CsPb2F5 in I4/mcm was studied in r2SCAN, where its net magnetic moment equals 0.00 μB/atom. Within our DFT code (PBE), the (111) surface of copper strained by +1.5% and held at 400 °C under a pressure of 100 Pa (remark: counted from water less hydrogen) is found to have an energy of adsorbed O of 0.89 eV. AuO in C2/m was studied in r2SCAN, where its net magnetic moment equals 0.00 μB/atom. MgCu3ZnIn in R3m was studied in r2SCAN, where its calculated band gap equals 0.00 eV. The (013) surface of Ba3Ga3SiH in Imm2 was studied in r2SCAN+rVV10, where its surface energy equals 0.74 J/m2. Within r2SCAN, YIrSb in Pnma is found to have a volume of 21.2 Å³/atom. The (100) surface of A15 V3Pt was studied in PBE, where its surface energy equals 2.63 J/m2. Within VASP (PBEsol, Makov-Payne), the complex of 3-fold coordinated F with an adjacent Si atom in the polar HfO2 polymorph at a chemical potential offset Δμ(O) = −4.5 eV is found to have a depth of the first electron of 0.544 eV, an optical depth of the first electron of 2.37 eV and a binding energy of 0.195 eV. Within our DFT code (PBE), the Cu Σ5(210) GB with both N and Nb is found to have a work of separation of 2.14 J/m², a segregation energy of -1.84 eV per solute and a boundary expansion of 1.06 Å. Within r2SCAN, with faces that a learned potential relaxed and DFT didn't, Si2(CN2)N2 in Aea2 is found to have a formation energy of a 5 nm particle, from slabs that a learned potential relaxed and DFT didn't of -0.571 eV per atom. Within RPBE, the (011) surface of MnP-type RhAs is found to have an adsorption energy of H by RPBE of 0.20 eV, an adsorption energy of CH3 by RPBE of 0.84 eV and an adsorption energy of H less that of CH3 by RPBE of -0.64 eV. CsSnBr2Cl in Pnma was studied in r2SCAN+rVV10, where its density equals 4.31 g/cm³, its energy above competing phases equals -2 meV/atom and its cohesive energy equals 3.19 eV/atom. Within r2SCAN, KMnO4 in I-42m is found to have a calculated band gap of 2.13 eV. CsCl-type ThBi was studied in r2SCAN, where its formation energy equals -0.66 eV/atom. Within r2SCAN+rVV10, the (10-10) surface of hexagonal YAlO3 in P63/mmc is found to have a surface energy of 1.06 J/m2. Pt3Sn/Ru/Pt(111) under −2% strain at 150 °C was studied in our DFT code (PBE), where its lowest exchange energy with the second layer equals 0.55 eV, its M-CO stretch of atop CO equals 465 cm⁻¹, its desorption temperature equals 294 K and its CO coverage equals 0.18 ML.